{"compound": "TiNiGeV(100)", "space_group": "Pmn21", "system": "4.2 Å slab", "method": "PBEsol", "density of states N(E) averaged over approximately EF ± 0.2 eV [states/eV per atom]": 1.198}
{"compound": "SnGaAg2(11-20)", "space_group": "P-6m2", "system": "9.7 Å slab", "method": "r2SCAN", "remark": "doubtful", "density of states N(E) averaged over approximately EF ± 0.2 eV [states/eV per atom]": 0.340}
{"compound": "1T-TiSe2", "space_group": "P-3m1", "system": "sheet, 4 layers", "method": "PBE+D3(BJ)", "density of states N(E) averaged over approximately EF ± 0.2 eV [states/eV per atom]": 0.304}
{"compound": "MgHg2", "space_group": "C2/m", "system": "(001) surface, 20.3 Å film", "method": "PBEsol", "density of states N(E) averaged over approximately EF ± 0.2 eV [states/eV per atom]": 0.390}
{"compound": "NiPdGeSi(010)", "space_group": "Pmc21", "system": "17.8 Å slab", "method": "PBEsol", "density of states N(E) averaged over approximately EF ± 0.2 eV [states/eV per atom]": 0.403}
{"compound": "Pd2SrAs2(100)", "space_group": "I4/mmm", "system": "4.4 Å slab", "method": "PBE", "density of states N(E) averaged over approximately EF ± 0.2 eV [states/eV per atom]": 0.451}
{"compound": "fluorite-type nickel disilicide(110)", "system": "9.6 Å slab", "method": "PBE", "density of states N(E) averaged over approximately EF ± 0.2 eV [states/eV per atom]": 0.269}
{"compound": "TiH2 (titanium hydride)", "system": "slab cut parallel to the (101) plane, t ≈ 8 Å, outermost H atoms replaced with Cl", "method": "SCAN", "density of states N(E) averaged over approximately EF ± 0.2 eV [states/eV per atom]": 0.347}
{"compound": "B20 AlPt(001)", "space_group": "P213", "system": "9.8 Å slab", "method": "PBE", "density of states N(E) averaged over approximately EF ± 0.2 eV [states/eV per atom]": 0.293}
{"compound": "TaCs2Cl6(111)", "space_group": "Fm-3m", "system": "6.1 Å slab", "method": "r2SCAN", "density of states N(E) averaged over approximately EF ± 0.2 eV [states/eV per atom]": 1.060}
{"compound": "FeB-type titanium monosilicide(010)", "system": "3.6 Å slab", "method": "RPBE", "density of states N(E) averaged over approximately EF ± 0.2 eV [states/eV per atom]": 0.807}
{"compound": "Ni3Ru(100)", "space_group": "Pmmn", "system": "4.1 Å slab", "method": "PBEsol", "density of states N(E) averaged over approximately EF ± 0.2 eV [states/eV per atom]": 1.770}
{"compound": "NiFe4", "space_group": "C2/m", "method": "revPBE", "density of states N(E) averaged over approximately EF ± 0.2 eV [states/eV per atom]": 0.931, "spin polarisation near the Fermi level [%]": -30.67, "maximum atom-resolved spin moment [μB]": 2.459}
{"compound": "Zr (zirconium)", "system": "slab cut parallel to the (10-10) plane, t ≈ 11 Å, outermost Zr atoms replaced with Ta", "method": "PBE", "density of states N(E) averaged over approximately EF ± 0.2 eV [states/eV per atom]": 1.544}
{"compound": "L21 AlNi2Nb(110)", "system": "8.4 Å slab", "method": "PBEsol", "density of states N(E) averaged over approximately EF ± 0.2 eV [states/eV per atom]": 0.799}
{"compound": "rock-salt ScN", "space_group": "Fm-3m", "system": "(110) surface, 11.2 Å film", "method": "PBE", "remark": "doubtful", "density of states N(E) averaged over approximately EF ± 0.2 eV [states/eV per atom]": 0.051}